Calculated properties

Calculations on Ta3WN4 [P-6m2] with DFT (PBEsol) yield an elastic constant C33 of 779.5 GPa, an elastic constant C44 of 196.8 GPa, a Poisson's ratio (Hill average) of 0.249, a longitudinal speed of sound in a polycrystal of 6.577 km/s, a transverse speed of sound in a polycrystal of 3.800 km/s and an elastic Debye temperature of 573.9 K.
Calculations on AuBO<sub>2</sub> [I-42d] with DFT (PBEsol) yield an elastic constant C33 of 299.5 GPa, an elastic constant C44 of 53.18 GPa, a Poisson's ratio (Hill average) of 0.406, a longitudinal speed of sound in a polycrystal of 5.172 km/s, a transverse speed of sound in a polycrystal of 2.062 km/s and an elastic Debye temperature of 329.7 K.
Calculations on InCu<sub>5</sub>Te [P4/mmm] with DFT (PBEsol) yield an elastic constant C33 of 158.7 GPa, an elastic constant C44 of 44.01 GPa, a Poisson's ratio (Hill average) of 0.357, a longitudinal speed of sound in a polycrystal of 4.208 km/s, a transverse speed of sound in a polycrystal of 1.985 km/s and an elastic Debye temperature of 266.8 K.
Calculations on SrGeSO<sub>6</sub> [P312] with DFT (PBEsol) yield an elastic constant C33 of 167.3 GPa, an elastic constant C44 of 49.52 GPa, a Poisson's ratio (Hill average) of 0.283, a longitudinal speed of sound in a polycrystal of 6.885 km/s, a transverse speed of sound in a polycrystal of 3.787 km/s and an elastic Debye temperature of 553.3 K.
Calculations on Pd<sub>3</sub>Se<sub>2</sub> [R32] with HSEsol yield an elastic constant C33 of 172.1 GPa, an elastic constant C44 of 43.21 GPa, a Poisson's ratio (Hill average) of 0.345, a longitudinal speed of sound in a polycrystal of 4.268 km/s, a transverse speed of sound in a polycrystal of 2.076 km/s and an elastic Debye temperature of 264.3 K.
With DFT (PBEsol), we obtain for Na4OCl2 [I4/mmm] an elastic constant C33 of 60.43 GPa, an elastic constant C44 of 13.50 GPa, a Poisson's ratio (Hill average) of 0.259, a longitudinal speed of sound in a polycrystal of 4.933 km/s, a transverse speed of sound in a polycrystal of 2.813 km/s and an elastic Debye temperature of 344.1 K.
Calculations on HgPdHf<sub>4</sub> [P4/mmm] with DFT (PBEsol) yield an elastic constant C33 of 149.3 GPa, an elastic constant C44 of 78.79 GPa, a Poisson's ratio (Hill average) of 0.336, a longitudinal speed of sound in a polycrystal of 3.760 km/s, a transverse speed of sound in a polycrystal of 1.867 km/s and an elastic Debye temperature of 230.1 K.
With optB88-vdW, we obtain for SrRh2B2N [I4/mmm] an elastic constant C33 of 310.2 GPa, an elastic constant C44 of 73.45 GPa, a Poisson's ratio (Hill average) of 0.324, a longitudinal speed of sound in a polycrystal of 6.148 km/s, a transverse speed of sound in a polycrystal of 3.140 km/s and an elastic Debye temperature of 447.3 K.
With revPBE0, we obtain for RhMgTlI<sub>6</sub> [P312] an elastic constant C33 of 12.49 GPa, an elastic constant C44 of 4.16 GPa, a Poisson's ratio (Hill average) of 0.291, a longitudinal speed of sound in a polycrystal of 2.040 km/s, a transverse speed of sound in a polycrystal of 1.108 km/s and an elastic Debye temperature of 106.4 K.
Calculations on PbRh<sub>4</sub>Sr<sub>4</sub>Si<sub>3</sub> [I4mm] with DFT (PBEsol) yield an elastic constant C33 of 18.08 GPa, an elastic constant C44 of 27.08 GPa, a Poisson's ratio (Hill average) of 0.192, a longitudinal speed of sound in a polycrystal of 3.381 km/s, a transverse speed of sound in a polycrystal of 2.089 km/s and an elastic Debye temperature of 238.3 K.
Calculations on Be<sub>4</sub>MgSSe<sub>4</sub> [I-4m2] with DFT (PBEsol) yield an elastic constant C33 of 124.7 GPa, an elastic constant C44 of 37.26 GPa, a Poisson's ratio (Hill average) of 0.282, a longitudinal speed of sound in a polycrystal of 5.740 km/s, a transverse speed of sound in a polycrystal of 3.161 km/s and an elastic Debye temperature of 401.1 K.
With hybrid DFT (HSE06), we obtain for BaZn2Al2 [P4/mmm] an elastic constant C33 of 88.34 GPa, an elastic constant C44 of 53.32 GPa, a Poisson's ratio (Hill average) of 0.197, a longitudinal speed of sound in a polycrystal of 4.649 km/s, a transverse speed of sound in a polycrystal of 2.856 km/s and an elastic Debye temperature of 332.0 K.
Calculations on AlInO<sub>3</sub> [R3m] with DFT (PBEsol) yield an elastic constant C33 of 324.1 GPa, an elastic constant C44 of 105.3 GPa, a Poisson's ratio (Hill average) of 0.304, a longitudinal speed of sound in a polycrystal of 7.389 km/s, a transverse speed of sound in a polycrystal of 3.919 km/s and an elastic Debye temperature of 587.6 K.
Calculations on MgCaNa<sub>2</sub>As<sub>2</sub> [P-4m2] with N12 yield an elastic constant C33 of 57.32 GPa, an elastic constant C44 of 11.10 GPa, a Poisson's ratio (Hill average) of 0.269, a longitudinal speed of sound in a polycrystal of 4.220 km/s, a transverse speed of sound in a polycrystal of 2.374 km/s and an elastic Debye temperature of 268.8 K.
Calculations on TiNbSSe<sub>3</sub> [P3m1] with rVV10 yield an elastic constant C33 of 48.32 GPa, an elastic constant C44 of 5.06 GPa and a Poisson's ratio (Hill average) of 0.319.
Calculations on CsKRb2Na4Te4 [I4mm] with DFT (PBEsol) yield an elastic constant C33 of 25.22 GPa, an elastic constant C44 of 7.45 GPa, a Poisson's ratio (Hill average) of 0.286, a longitudinal speed of sound in a polycrystal of 2.819 km/s, a transverse speed of sound in a polycrystal of 1.542 km/s and an elastic Debye temperature of 154.2 K.